Computed values

Within optB88-vdW, a neutral tin monovacancy (V_Sn) (9-fold site) in Ni5Sn5Ta4 (I-4) (28-atom cell, from the pure elements) (remark: doubtful: it includes the strain energy of another functional's geometry) is found to have a formation energy of 3.8 eV. A neutral scandium monovacancy (V_Sc) in NiPd2Sc3Sn3 (P-62m) (27-atom cell, from the pure elements) was studied in GGA-PBEsol, where its formation energy equals 2.8 eV. Within r²SCAN, a neutral nitrogen monovacancy (V_N) (next to 3 Al and 1 Sc) in Al5GaN8Sc2 (Cm) (32-atom cell, from the pure elements) is found to have a formation energy of 5.4 eV. A neutral tungsten monovacancy (V_W) in C6Si5W (Pmm2) (48-atom cell, from the pure elements) was studied in BEEF-vdW (remark: doubtful: it includes the strain energy of another functional's geometry), where its formation energy equals 1.6 eV.